{"compound": "TeO2F2", "space_group": "P4/mmm", "method": "LDA", "volume [Å³/atom]": 17.5}